Relaxed structures from a DFT study of a Ga dangling bond (backed by three N) near the interface of HfO2 on GaN(0001)

They can include metastable forms and reference structures, such as a clean host or a free molecule. Learned potentials proposed many of the starting structures, and made any amorphous part.

A reaction's end (Ga75H6Hf36N76O73, net moment 1 μB), relaxed in r2SCAN:
266
Lattice="11.4785 0 0 -0.4415 11.47 0 0.3635 -0.1144 23.3649" pbc="T T T"
N 6.722 0.423 0.077
N 8.947 2.605 0.068
N 5.779 3.383 0.072
N 2.567 3.977 0.118
N 10.976 4.729 0.138
N 4.891 6.379 0.114
N 1.837 7.031 0.129
N 10.256 7.875 0.09
N 1.001 10.257 0.1
N 0.572 1.594 0.166
N 7.002 8.636 0.201
N 4.166 9.347 0.207
N 8.012 5.64 0.261
N 9.33 10.929 0.312
N 3.671 0.981 0.359
Ga 4.368 4.57 0.719
Ga 0.559 8.434 0.692
Ga 8.819 9.079 0.706
Ga 8.486 0.849 0.775
Ga 10.732 2.916 0.802
Ga 7.549 3.791 0.772
Ga 1.259 5.269 0.789
Ga 9.837 6.113 0.817
Ga 5.841 10.08 0.831
Ga 2.801 10.597 0.756
Ga 5.395 1.63 0.861
Ga 2.245 2.202 0.89
Ga 6.633 6.86 0.937
Ga 3.553 7.607 0.88
Ga -0.336 11.39 0.969
N 8.467 0.767 2.742
N 7.574 3.819 2.744
N 4.441 4.575 2.713
N 0.51 8.397 2.695
N 8.881 9.14 2.711
N 2.727 10.671 2.749
N 5.379 1.545 2.793
N 2.264 2.26 2.824
N 10.675 3.007 2.776
N 1.353 5.322 2.753
N 9.775 6.106 2.771
N 6.663 6.858 2.84
N 3.573 7.622 2.808
N 5.824 9.979 2.788
N -0.378 11.42 2.867
Ga 6.711 0.276 3.416
Ga 3.607 0.984 3.393
Ga 8.901 2.54 3.398
Ga 5.795 3.339 3.386
Ga 2.691 4.063 3.393
Ga 11.081 4.806 3.403
Ga 8.02 5.591 3.419
Ga 4.885 6.335 3.414
Ga 1.79 7.108 3.388
Ga 10.222 7.9 3.371
Ga 7.13 8.669 3.398
Ga 4.054 9.421 3.391
Ga 0.976 10.143 3.41
Ga 9.307 10.916 3.398
Ga 0.499 1.752 3.452
N 3.597 0.997 5.343
N 5.802 3.315 5.342
N 10.21 7.891 5.345
N 6.698 0.242 5.36
N 0.491 1.766 5.393
N 8.896 2.533 5.364
N 2.699 4.07 5.354
N 11.084 4.823 5.369
N 8.01 5.596 5.37
N 4.905 6.353 5.358
N 1.8 7.114 5.351
N 7.128 8.65 5.359
N 4.038 9.406 5.35
N 0.941 10.161 5.364
N 9.32 10.932 5.354
Ga 11.529 -0.028 5.988
Ga 8.459 0.745 5.998
Ga 5.366 1.516 5.955
Ga 2.269 2.275 5.971
Ga 10.655 3.048 6.025
Ga 7.571 3.81 5.988
Ga 4.468 4.575 5.981
Ga 1.369 5.335 6.002
Ga 9.774 6.114 6.005
Ga 6.671 6.869 5.989
Ga 3.571 7.622 5.974
Ga 0.486 8.386 6.011
Ga 8.89 9.156 6.009
Ga 5.802 9.923 5.983
Ga 2.709 10.682 5.968
N 11.525 -0.006 7.945
N 5.375 1.498 7.897
N 2.27 2.276 7.917
N 7.58 3.807 7.941
N 4.48 4.574 7.926
N 6.662 6.867 7.949
N 3.559 7.608 7.931
N 5.788 9.908 7.938
N 2.691 10.688 7.909
N 8.459 0.736 7.953
N 10.664 3.057 8
N 1.368 5.335 7.971
N 9.765 6.119 7.974
N 0.473 8.388 7.975
N 8.887 9.169 7.971
Ga 3.606 1.002 8.517
Ga 5.799 3.279 8.52
Ga 2.72 4.053 8.541
Ga 3.998 9.399 8.526
Ga 6.686 0.222 8.557
Ga 0.526 1.76 8.59
Ga 8.887 2.515 8.577
Ga 11.081 4.859 8.634
Ga 7.993 5.603 8.584
Ga 4.892 6.357 8.59
Ga 1.804 7.122 8.605
Ga 7.122 8.646 8.59
Ga 0.927 10.189 8.559
Ga 9.342 10.947 8.629
Ga 10.183 7.896 8.653
N 3.629 1.006 10.44
N 5.809 3.253 10.446
N 6.694 0.185 10.514
N 8.892 2.5 10.546
N 2.758 4.042 10.48
N 7.969 5.6 10.537
N 7.113 8.647 10.545
N 3.952 9.391 10.457
N 0.917 10.206 10.497
N 0.561 1.777 10.571
N 11.082 4.881 10.646
N 4.864 6.358 10.563
N 1.77 7.117 10.59
N 10.155 7.918 10.631
N 9.363 10.973 10.599
Ga 7.54 3.793 11.037
Ga 5.383 1.485 11.123
Ga 2.372 2.272 11.127
Ga 10.674 3.049 11.065
Ga 4.524 4.526 11.124
Ga 1.451 5.277 11.133
Ga 0.454 8.46 11.133
Ga 5.718 9.878 11.055
Ga 2.694 10.721 11.074
Ga 8.423 0.703 11.187
Ga 6.645 6.882 11.169
Ga 3.538 7.652 11.2
Ga 11.574 -0.007 11.252
Ga 9.681 6.146 11.318
Ga 8.831 9.221 11.298
O 5.27 9.541 12.841
O 5.365 1.26 12.915
O 10.671 2.892 12.935
O 7.54 3.724 12.901
O 4.829 4.218 12.947
O 2.018 5.225 12.945
O 2.511 11.039 12.861
O 2.528 2.392 13.021
O 6.412 6.859 13.021
O 0.608 8.637 13.011
O 0.319 0.066 13.131
O 8.339 0.826 13.093
O 9.243 6.323 13.1
O 3.32 7.744 13.094
N 8.594 9.589 13.173
H 5.772 10.277 13.354
H 8.279 8.712 13.579
H 9.516 9.766 13.572
Hf 8.906 2.599 13.899
Hf 1.484 7.012 13.892
Hf 0.728 1.903 13.983
Hf 6.473 5.073 14.12
Hf 3.986 0.829 14.178
Hf 5.067 7.936 14.238
Hf 3.33 4.325 14.314
Hf 1.3 10.176 14.353
O 11.404 5.934 14.687
O 4.697 5.962 14.656
Hf 7.201 11.234 14.74
O 6.616 9.112 14.992
O 8.833 4.19 15.088
Hf 9.418 6.212 15.053
O 3.193 10.428 15.128
O 1.922 0.777 15.156
O 1.51 3.373 15.217
O 10.514 1.848 15.355
O 4.005 2.548 15.441
O 2.395 5.895 15.412
O 1.468 8.262 15.478
O 5.669 0.459 15.572
O 7.897 1.784 15.608
O 7.398 6.434 15.612
O 6.088 4.097 15.827
O -0.108 10.149 15.796
O 8.673 10.631 16.008
O 9.675 7.936 16.24
O 4.261 8.349 16.187
Hf 0.685 4.908 16.324
Hf 7.741 8.78 16.63
Hf 10.816 0.184 16.711
Hf 6.027 2.23 16.754
Hf 4.299 10.406 16.824
Hf 9.33 3.1 16.938
O 9.984 5.229 16.861
Hf 2.562 2.221 17.032
Hf 2.951 7.085 17.028
Hf -0.007 8.579 17.195
O 6.309 10.2 17.185
O 4.643 5.836 17.331
O 2.435 4.354 17.359
Hf 6.667 5.468 17.46
O 0.698 6.559 17.512
O 0.915 1.192 17.595
O 11.391 3.558 17.59
O 3.608 0.508 17.671
O 7.543 3.447 17.674
O 2.006 8.852 17.9
O 6.836 7.511 17.965
O 9.834 1.42 18.054
O 4.434 2.818 18.101
O 10.696 10.212 18.213
O 6.155 0.929 18.396
O 8.234 9.529 18.678
Hf 3.816 4.706 18.824
Hf 10.404 5.639 18.846
O 8.428 5.831 18.794
O 4.441 9.867 18.835
O 3.059 6.695 19.094
O 10.458 7.667 19.122
Hf 11.553 2.282 19.208
Hf 6.427 10.56 19.197
O 2.142 2.796 19.343
O 5.857 4.844 19.273
Hf 4.347 1.093 19.635
O 10.077 3.738 19.622
Hf 7.936 7.598 19.731
Hf 2.87 8.945 19.705
Hf 9.671 10.475 19.946
O 11.419 0.579 20.321
O 2.381 10.753 20.337
O 8.381 0.168 20.434
O 6.462 8.929 20.464
O 5.54 2.493 20.709
O 5.728 0.041 20.77
O 1.332 5.147 20.776
O 1.371 7.928 20.849
O 3.89 4.702 20.976
O 9.062 8.755 21.023
O 10.042 5.918 21.058
O 4.016 7.937 21.109
Hf 6.148 4.405 21.183
O 6.896 6.455 21.183
O 11.192 9.87 21.231
O 2.952 1.5 21.327
O 11.665 2.869 21.291
O 7.932 3.424 21.262
Hf 10.862 7.835 21.297
Hf 2.135 3.361 21.448
Hf 2.642 6.454 21.414
Hf 7.105 1.343 21.496
Hf 1.457 -0.045 21.61
Hf 9.985 3.945 21.66
Hf 5.782 8.018 22.064
H 8.27 5.766 22.635
H 3.986 0.974 22.706
H 9.791 10.822 22.664

A reaction's end (Ga75H6Hf36N76O73, net moment 1 μB), relaxed in r2SCAN:
266
Lattice="11.4785 0 0 -0.4415 11.47 0 0.3635 -0.1144 23.3649" pbc="T T T"
N 6.716 0.42 0.082
N 8.928 2.599 0.058
N 5.77 3.379 0.07
N 2.558 3.984 0.111
N 10.965 4.73 0.138
N 4.883 6.382 0.119
N 10.254 7.872 0.099
N 0.996 10.255 0.111
N 0.567 1.596 0.153
N 1.837 7.03 0.157
N 7.005 8.636 0.211
N 4.162 9.346 0.211
N 3.659 0.981 0.346
N 8.006 5.637 0.264
N 9.327 10.927 0.32
Ga 4.361 4.567 0.72
Ga 0.552 8.433 0.706
Ga 8.824 9.074 0.718
Ga 8.481 0.845 0.779
Ga 10.715 2.914 0.786
Ga 7.54 3.788 0.772
Ga 1.249 5.264 0.799
Ga 9.831 6.113 0.824
Ga 5.842 10.082 0.843
Ga 2.794 10.597 0.76
Ga 5.385 1.626 0.86
Ga 2.239 2.207 0.883
Ga 6.629 6.857 0.943
Ga 3.551 7.606 0.9
Ga -0.339 11.392 0.972
N 8.464 0.758 2.745
N 7.568 3.81 2.745
N 4.436 4.569 2.716
N 0.509 8.39 2.709
N 8.88 9.131 2.721
N 5.371 1.537 2.792
N 2.261 2.253 2.819
N 10.67 2.998 2.767
N 1.349 5.314 2.762
N 9.771 6.097 2.778
N 6.659 6.85 2.846
N 3.572 7.617 2.822
N 5.82 9.971 2.794
N 2.726 10.665 2.752
N -0.379 11.414 2.871
Ga 6.706 0.271 3.418
Ga 3.601 0.976 3.4
Ga 8.898 2.531 3.398
Ga 5.789 3.33 3.388
Ga 2.687 4.053 3.398
Ga 11.076 4.793 3.405
Ga 8.015 5.581 3.422
Ga 4.881 6.327 3.425
Ga 1.789 7.1 3.4
Ga 10.22 7.89 3.381
Ga 7.128 8.661 3.405
Ga 4.051 9.415 3.401
Ga 0.976 10.137 3.418
Ga 9.305 10.908 3.403
Ga 0.496 1.747 3.451
N 5.796 3.3 5.343
N 6.694 0.233 5.358
N 3.593 0.981 5.352
N 0.49 1.754 5.392
N 8.895 2.518 5.362
N 2.697 4.053 5.358
N 11.085 4.805 5.37
N 8.006 5.58 5.372
N 4.899 6.343 5.369
N 1.805 7.101 5.365
N 10.21 7.874 5.354
N 7.125 8.639 5.364
N 4.037 9.395 5.357
N 0.946 10.148 5.374
N 9.318 10.916 5.36
Ga 8.454 0.731 6
Ga 5.364 1.502 5.964
Ga 2.267 2.259 5.98
Ga 10.652 3.031 6.03
Ga 7.567 3.791 5.988
Ga 4.466 4.561 5.987
Ga 1.369 5.319 6.007
Ga 9.773 6.091 6.005
Ga 6.669 6.856 5.992
Ga 3.574 7.618 5.997
Ga 0.487 8.371 6.017
Ga 8.887 9.139 6.017
Ga 5.798 9.916 5.986
Ga 2.714 10.665 5.991
Ga 11.089 11.429 5.986
N 11.531 -0.029 7.939
N 5.373 1.478 7.904
N 2.27 2.255 7.927
N 7.574 3.777 7.939
N 4.476 4.556 7.93
N 6.662 6.851 7.948
N 5.785 9.907 7.932
N 2.705 10.661 7.938
N 8.453 0.713 7.952
N 10.662 3.031 8.005
N 1.372 5.316 7.977
N 9.766 6.079 7.97
N 3.57 7.612 7.961
N 0.476 8.365 7.98
N 8.884 9.139 7.982
Ga 3.609 0.983 8.534
Ga 5.793 3.258 8.528
Ga 6.682 0.204 8.583
Ga 0.523 1.736 8.597
Ga 8.883 2.488 8.582
Ga 2.72 4.032 8.552
Ga 11.088 4.829 8.645
Ga 7.987 5.573 8.569
Ga 4.895 6.337 8.592
Ga 1.812 7.101 8.61
Ga 10.186 7.851 8.642
Ga 7.097 8.642 8.591
Ga 4.033 9.398 8.592
Ga 0.93 10.169 8.56
Ga 9.344 10.927 8.613
N 6.692 0.186 10.531
N 3.633 0.981 10.457
N 5.795 3.233 10.452
N 2.759 4.014 10.491
N 7.952 5.558 10.512
N 7.053 8.651 10.535
N 4.015 9.404 10.547
N 0.92 10.178 10.496
N 0.556 1.744 10.573
N 8.883 2.463 10.553
N 4.867 6.333 10.562
N 1.795 7.094 10.599
N 10.172 7.831 10.621
N 9.371 10.95 10.58
N 11.102 4.834 10.658
Ga 7.531 3.755 11.046
Ga 2.364 2.242 11.124
Ga 10.662 3.007 11.08
Ga 4.521 4.509 11.137
Ga 6.653 6.869 11.131
Ga 0.462 8.425 11.104
Ga 2.692 10.698 11.088
Ga 8.425 0.657 11.193
Ga 5.384 1.474 11.156
Ga 1.47 5.254 11.16
Ga 3.567 7.642 11.186
Ga 8.821 9.167 11.225
Ga 11.571 -0.039 11.262
Ga 9.665 6.054 11.314
Ga 5.753 9.93 11.275
O 10.586 2.786 12.935
O 7.468 3.578 12.902
O 2.499 10.99 12.876
O 5.357 1.257 12.96
O 2.513 2.324 13.012
O 4.856 4.238 12.957
O 2.124 5.254 12.958
O 6.464 6.902 12.984
O 0.635 8.617 12.984
O 0.314 0.06 13.136
O 8.306 0.587 13.124
O 9.137 5.905 13.071
O 3.42 7.862 13.075
O 5.643 9.907 13.133
H 10.297 8.396 13.449
H 8.661 8.462 13.442
Hf 8.808 2.464 13.921
Hf 1.599 7.046 13.877
Hf 0.703 1.931 13.975
Hf 6.579 5.091 14.087
N 9.475 8.364 14.053
Hf 3.912 0.821 14.16
Hf 5.171 8.027 14.192
Hf 3.454 4.372 14.387
Hf 1.236 10.194 14.368
O 4.788 6.037 14.623
O 11.445 6.028 14.637
H 9.534 9.212 14.616
Hf 6.876 11.086 14.685
Hf 9.45 6.278 14.999
O 6.827 9.009 14.992
O 8.797 4.109 15.069
O 1.848 0.797 15.175
O 1.503 3.418 15.16
O 3.074 10.461 15.192
O 10.453 1.867 15.377
O 2.454 5.933 15.411
O 7.743 1.679 15.549
O 3.985 2.52 15.461
O 1.468 8.29 15.469
O 5.55 0.388 15.564
O 7.455 6.392 15.632
O 6.017 4.101 15.759
O 11.283 10.131 15.796
O 8.569 10.69 15.872
O 4.308 8.381 16.118
Hf 0.705 4.943 16.275
O 9.683 7.899 16.574
Hf 10.715 0.192 16.686
Hf 6.006 2.228 16.71
Hf 7.786 8.779 16.725
O 10.015 5.256 16.78
Hf 9.351 3.166 16.897
Hf 4.188 10.381 16.875
Hf 2.521 2.212 17.037
Hf 2.983 7.13 17.012
O 6.25 10.187 17.136
Hf 0.011 8.597 17.241
O 2.448 4.335 17.307
O 4.633 5.844 17.305
Hf 6.653 5.476 17.422
O 0.764 6.584 17.467
O 0.848 1.212 17.57
O 7.519 3.474 17.598
O 11.391 3.612 17.578
O 3.546 0.511 17.731
O 2.118 8.923 17.865
O 9.788 1.454 18.036
O 6.788 7.521 17.987
O 4.408 2.812 18.121
O 10.662 10.242 18.22
O 6.139 0.933 18.364
O 8.452 5.889 18.737
O 8.212 9.563 18.682
Hf 3.801 4.712 18.802
Hf 10.416 5.679 18.798
O 4.457 9.867 18.876
O 3.048 6.704 19.075
Hf 11.507 2.296 19.187
O 10.669 7.673 19.163
Hf 6.411 10.585 19.172
O 2.062 2.867 19.336
O 5.852 4.857 19.257
Hf 4.349 1.105 19.643
O 10.064 3.789 19.592
Hf 2.884 8.928 19.731
Hf 7.876 7.584 19.77
Hf 9.67 10.49 19.961
O 11.433 0.584 20.311
O 8.387 0.186 20.438
O 2.397 10.733 20.377
O 6.462 8.959 20.491
O 5.55 2.498 20.706
O 5.744 0.059 20.762
O 1.296 5.195 20.849
O 1.421 7.959 20.912
O 3.869 4.694 20.952
O 9.997 5.948 21.035
O 9.078 8.726 20.973
O 4.043 7.906 21.099
Hf 6.122 4.403 21.168
O 6.874 6.459 21.19
O 2.939 1.525 21.286
O 11.615 2.879 21.277
O 7.924 3.446 21.252
Hf 10.894 7.829 21.288
O 11.175 9.878 21.257
Hf 2.083 3.372 21.435
Hf 7.117 1.354 21.507
Hf 2.659 6.448 21.463
Hf 1.457 -0.046 21.611
Hf 9.961 3.982 21.637
Hf 5.775 8.042 22.089
H 8.261 5.767 22.64
H 3.982 0.973 22.693
H 9.795 10.814 22.674

A reaction's end (Ga75H6Hf36N76O73, net moment 1 μB), relaxed in r2SCAN:
266
Lattice="11.4785 0 0 -0.4415 11.47 0 0.3635 -0.1144 23.3649" pbc="T T T"
N 8.941 2.616 0.048
N 6.712 0.435 0.063
N 0.568 1.603 0.148
N 5.771 3.395 0.054
N 2.555 3.99 0.096
N 10.97 4.737 0.116
N 4.884 6.394 0.096
N 1.825 7.038 0.125
N 10.245 7.888 0.084
N 0.992 10.266 0.093
N 8.004 5.651 0.249
N 6.995 8.65 0.19
N 4.159 9.359 0.196
N 9.322 10.941 0.308
N 3.665 0.99 0.353
Ga 4.363 4.582 0.713
Ga 0.55 8.444 0.699
Ga 8.809 9.093 0.717
Ga 8.477 0.861 0.769
Ga 10.724 2.925 0.795
Ga 7.541 3.802 0.767
Ga 1.249 5.275 0.791
Ga 9.829 6.119 0.812
Ga 5.835 10.094 0.834
Ga 2.794 10.608 0.759
Ga 5.389 1.642 0.859
Ga 2.24 2.212 0.885
Ga 6.626 6.873 0.932
Ga 3.547 7.617 0.881
Ga -0.345 11.403 0.97
N 8.463 0.776 2.736
N 7.569 3.827 2.736
N 4.438 4.586 2.706
N 1.35 5.329 2.748
N 0.508 8.405 2.695
N 8.876 9.148 2.713
N 2.725 10.678 2.747
N 5.375 1.554 2.79
N 2.263 2.268 2.817
N 10.672 3.014 2.765
N 9.772 6.113 2.764
N 6.659 6.868 2.835
N 3.572 7.632 2.806
N 5.82 9.988 2.786
N -0.38 11.428 2.865
Ga 6.707 0.286 3.42
Ga 3.605 0.991 3.4
Ga 8.897 2.548 3.398
Ga 5.792 3.348 3.388
Ga 2.691 4.07 3.395
Ga 11.078 4.811 3.402
Ga 8.014 5.599 3.418
Ga 4.883 6.345 3.422
Ga 1.791 7.115 3.392
Ga 10.218 7.906 3.374
Ga 7.125 8.677 3.406
Ga 4.052 9.43 3.399
Ga 0.977 10.152 3.416
Ga 9.303 10.925 3.402
Ga 0.498 1.761 3.452
N 5.801 3.32 5.345
N 10.211 7.895 5.348
N 6.697 0.249 5.364
N 3.599 0.999 5.352
N 0.494 1.771 5.393
N 8.894 2.538 5.364
N 2.702 4.073 5.355
N 11.087 4.824 5.366
N 8.007 5.602 5.371
N 4.908 6.363 5.37
N 1.811 7.119 5.355
N 7.126 8.658 5.366
N 4.043 9.414 5.357
N 0.95 10.17 5.371
N 9.32 10.937 5.361
Ga 11.533 -0.023 5.989
Ga 8.456 0.751 6.006
Ga 5.368 1.523 5.968
Ga 2.272 2.279 5.978
Ga 10.654 3.05 6.028
Ga 7.57 3.815 5.994
Ga 4.47 4.581 5.989
Ga 1.372 5.339 6.003
Ga 9.775 6.11 6
Ga 6.675 6.878 6.005
Ga 3.579 7.637 5.995
Ga 0.493 8.39 6.005
Ga 8.887 9.159 6.017
Ga 5.803 9.932 5.997
Ga 2.719 10.685 5.992
N 11.534 -0.006 7.949
N 5.379 1.504 7.914
N 2.274 2.278 7.928
N 4.483 4.58 7.937
N 2.712 10.685 7.945
N 8.455 0.737 7.966
N 10.662 3.051 8.008
N 7.579 3.81 7.952
N 1.374 5.338 7.976
N 9.77 6.103 7.968
N 6.672 6.882 7.977
N 3.577 7.635 7.963
N 0.489 8.389 7.968
N 8.886 9.166 7.992
N 5.796 9.924 7.955
Ga 3.613 1.01 8.536
Ga 5.801 3.285 8.537
Ga 2.722 4.056 8.547
Ga 6.683 0.227 8.591
Ga 0.528 1.762 8.594
Ga 8.883 2.515 8.588
Ga 11.089 4.849 8.64
Ga 8.001 5.602 8.591
Ga 4.899 6.361 8.597
Ga 1.818 7.123 8.602
Ga 10.204 7.876 8.613
Ga 7.109 8.669 8.624
Ga 4.037 9.418 8.597
Ga 0.937 10.188 8.557
Ga 9.348 10.953 8.616
N 6.688 0.21 10.549
N 3.636 1.014 10.466
N 5.809 3.265 10.47
N 2.759 4.042 10.492
N 0.929 10.197 10.502
N 0.559 1.77 10.581
N 8.88 2.483 10.571
N 7.981 5.596 10.555
N 4.877 6.363 10.575
N 1.8 7.117 10.598
N 10.198 7.869 10.586
N 7.102 8.692 10.613
N 4.027 9.425 10.562
N 9.369 10.959 10.607
N 11.095 4.859 10.667
Ga 2.365 2.275 11.13
Ga 10.661 3.031 11.082
Ga 7.542 3.79 11.066
Ga 4.519 4.535 11.128
Ga 1.459 5.28 11.146
Ga 0.48 8.443 11.113
Ga 8.89 9.166 11.139
Ga 2.7 10.726 11.082
Ga 11.588 -0.01 11.249
Ga 8.419 0.683 11.193
Ga 5.383 1.506 11.166
Ga 6.659 6.891 11.154
Ga 3.562 7.663 11.195
Ga 9.704 6.116 11.319
Ga 5.747 9.964 11.3
O 10.565 2.791 12.938
O 7.513 3.684 12.944
O 2.468 11.034 12.867
O 5.343 1.296 12.974
O 2.498 2.374 13.034
O 4.804 4.228 12.961
O 2.074 5.258 12.958
O 6.42 6.925 13.005
O 0.563 8.618 13.012
O 0.27 0.056 13.139
O 8.299 0.562 13.15
O 9.256 6.322 13.107
O 3.362 7.889 13.088
N 9.132 9.236 13.117
O 5.614 9.943 13.168
H 9.932 8.646 13.341
H 9.363 10.173 13.45
H 8.318 8.886 13.632
Hf 8.793 2.449 13.922
Hf 1.522 7.031 13.884
Hf 0.673 1.931 13.986
Hf 6.424 5.115 14.093
Hf 3.884 0.855 14.16
Hf 5.114 8.058 14.187
Hf 1.231 10.191 14.35
Hf 3.343 4.345 14.354
O 4.694 6.057 14.614
O 11.433 5.972 14.696
Hf 6.83 11.116 14.746
O 6.87 8.98 14.944
O 8.962 4.078 15.083
Hf 9.43 6.135 15.05
O 1.825 0.789 15.163
O 1.472 3.412 15.186
O 3.072 10.465 15.17
O 10.445 1.82 15.367
O 2.409 5.914 15.43
O 3.939 2.547 15.476
O 1.467 8.274 15.474
O 5.509 0.445 15.567
O 7.728 1.696 15.552
O 7.436 6.312 15.594
O 6.012 4.106 15.778
O 11.289 10.119 15.775
O 8.559 10.716 15.865
O 4.303 8.404 16.109
O 9.681 7.915 16.232
Hf 0.697 4.935 16.341
Hf 10.74 0.174 16.675
Hf 5.971 2.254 16.722
Hf 7.834 8.827 16.667
Hf 9.363 3.117 16.941
O 10.006 5.224 16.894
Hf 4.168 10.422 16.86
Hf 2.986 7.147 16.985
O 6.242 10.226 17.049
Hf 2.484 2.229 17.074
Hf -0.004 8.583 17.197
O 4.649 5.871 17.298
O 2.426 4.364 17.372
Hf 6.669 5.473 17.433
O 11.431 3.498 17.531
O 0.71 6.593 17.522
O 0.855 1.133 17.585
O 7.524 3.468 17.599
O 3.539 0.533 17.723
O 6.857 7.533 17.913
O 2.051 8.925 17.851
O 9.789 1.404 18.048
O 4.413 2.85 18.116
O 10.635 10.199 18.192
O 6.107 0.932 18.346
O 8.184 9.596 18.65
Hf 3.82 4.764 18.807
O 8.414 5.853 18.799
O 4.445 9.815 18.819
Hf 10.389 5.681 18.87
O 3.07 6.749 19.047
O 10.453 7.701 19.108
Hf 6.375 10.593 19.14
Hf 11.52 2.256 19.191
O 2.112 2.711 19.308
O 5.857 4.876 19.258
Hf 4.306 1.172 19.638
O 10.07 3.746 19.575
Hf 7.881 7.617 19.728
Hf 2.856 8.938 19.707
Hf 9.643 10.496 19.942
O 11.392 0.577 20.328
O 8.349 0.179 20.415
O 6.428 8.955 20.443
O 2.367 10.738 20.354
O 5.703 0.069 20.726
O 5.536 2.523 20.692
O 1.366 5.134 20.704
O 1.35 7.908 20.832
O 3.892 4.715 20.956
O 10.059 5.922 21.047
O 9.034 8.764 20.989
O 3.995 7.929 21.11
O 7.924 3.438 21.24
Hf 6.14 4.428 21.179
O 6.884 6.481 21.172
O 11.17 9.879 21.229
O 2.948 1.514 21.323
O 11.647 2.88 21.264
Hf 10.842 7.858 21.304
Hf 2.116 3.365 21.443
Hf 2.631 6.454 21.431
Hf 7.085 1.351 21.486
Hf 1.448 -0.048 21.618
Hf 9.97 3.941 21.644
Hf 5.767 8.051 22.069
H 8.265 5.779 22.624
H 3.986 0.977 22.701
H 9.784 10.831 22.661
